Calculations on hole-type charge carriers in monoclinic ordered HgGeAs0.5P1.5 in #5 with HSE06 + spin-orbit coupling yield a Seebeck coefficient at 300 K (doping 1e+18 per cm³) of 330 μV/K, a Seebeck coefficient at 300 K (doping 1e+19 per cm³) of 176 μV/K, a Seebeck coefficient at 300 K (doping 1e+20 per cm³) of 91 μV/K and a Seebeck coefficient at 300 K (doping 1e+21 per cm³) of 38 μV/K.

With HSE06 + spin-orbit coupling, we obtain for hole-type charge carriers in monoclinic Ga4BaO7 in #15 a Seebeck coefficient at 300 K (doping 1e+18 per cm³) of 687 μV/K, a Seebeck coefficient at 300 K (doping 1e+19 per cm³) of 488 μV/K, a Seebeck coefficient at 300 K (doping 1e+20 per cm³) of 288 μV/K and a Seebeck coefficient at 300 K (doping 1e+21 per cm³) of 73 μV/K.

Calculations on n-type carriers in orthorhombic TeO3 in #52 with HSE06 + spin-orbit coupling yield a Seebeck coefficient at 300 K (doping 1e+18 per cm³) of -388 μV/K, a Seebeck coefficient at 300 K (doping 1e+19 per cm³) of -199 μV/K and a Seebeck coefficient at 300 K (doping 1e+20 per cm³) of -62 μV/K.

With HSE06 + spin-orbit coupling, we obtain for hole-type charge carriers in orthorhombic TiInF5 in #71 a Seebeck coefficient at 300 K (doping 1e+18 per cm³) of 571 μV/K, a Seebeck coefficient at 300 K (doping 1e+19 per cm³) of 374 μV/K, a Seebeck coefficient at 300 K (doping 1e+20 per cm³) of 190 μV/K and a Seebeck coefficient at 300 K (doping 1e+21 per cm³) of 61 μV/K.

With r²SCAN + spin-orbit coupling, we obtain for holes in CuScS2 in P3m1 (remark: The undoped crystal's own electrons and holes change the coefficient by 10 μV/K or more up to 10¹⁸ per cm³ at 900 K, and the second set's often at heavier doping and lower temperature too. Those values hang on the gap, and on giving electrons and holes the same relaxation time. r2SCAN usually makes a gap too narrow. HSE06 gives these bands a gap of 1.89 eV) a Seebeck coefficient at 300 K (doping 1e+18 per cm³) of 546 μV/K, a Seebeck coefficient at 300 K (doping 1e+19 per cm³) of 352 μV/K, a Seebeck coefficient at 300 K (doping 1e+20 per cm³) of 182 μV/K and a Seebeck coefficient at 300 K (doping 1e+21 per cm³) of 65 μV/K.

Calculations on n-type carriers in orthorhombic RuSbAs in #31 with HSE06 + spin-orbit coupling yield a Seebeck coefficient at 300 K (doping 1e+18 per cm³) of -478 μV/K, a Seebeck coefficient at 300 K (doping 1e+19 per cm³) of -288 μV/K, a Seebeck coefficient at 300 K (doping 1e+20 per cm³) of -132 μV/K and a Seebeck coefficient at 300 K (doping 1e+21 per cm³) of -36 μV/K.

Calculations on n-type carriers in rhombohedral Bi2Ge3Te6 in #160 with r²SCAN + spin-orbit coupling (remark: The undoped crystal's own electrons and holes change the coefficient by 10 μV/K or more up to 10²⁰ per cm³ at 300 K, up to 10²⁰ at 600 K and up to 10²¹ at 900 K, and the second set's often at heavier doping and lower temperature too. Those values hang on the overlap, and on giving electrons and holes the same relaxation time. r2SCAN can close a real gap. HSE06 gives these bands no gap) yield a Seebeck coefficient at 300 K (doping 1e+18 per cm³) of -9 μV/K, a Seebeck coefficient at 300 K (doping 1e+19 per cm³) of -17 μV/K, a Seebeck coefficient at 300 K (doping 1e+20 per cm³) of -74 μV/K and a Seebeck coefficient at 300 K (doping 1e+21 per cm³) of -38 μV/K.

Calculations on hole-type charge carriers in hexagonal WSeS in #187 with HSE06 + spin-orbit coupling yield a Seebeck coefficient at 300 K (doping 1e+18 per cm³) of 462 μV/K, a Seebeck coefficient at 300 K (doping 1e+19 per cm³) of 265 μV/K, a Seebeck coefficient at 300 K (doping 1e+20 per cm³) of 89 μV/K and a Seebeck coefficient at 300 K (doping 1e+21 per cm³) of 21 μV/K.